AlRh3Te6 [R-3, No. 148]
functional: DFT (r2SCAN)
magnetic moment: 0.00 μB per atom

Ca2BiI [C2/c]
functional: r2SCAN+rVV10
magnetic moment: 0.00 μB per atom

LaTeCl [P4/nmm, No. 129]
functional: r2SCAN+rVV10
magnetic moment: 0.00 μB per atom

CrMoO6 [Pm, No. 6]
functional: r2SCAN+U
magnetic moment: 0.00 μB per atom

EuIr2Sb2 [P4/nmm, No. 129]
functional: DFT (r2SCAN)
magnetic moment: 0.00 μB per atom

Y3Zr4Pd8 [I4/mmm]
functional: DFT (r2SCAN)
magnetic moment: 0.00 μB per atom

LaTh2SbO4 [P4/mmm, No. 123]
functional: DFT-PBE
magnetic moment: 0.00 μB per atom

CaCu2 [Imma, No. 74]
functional: DFT (r2SCAN)
magnetic moment: 0.00 μB per atom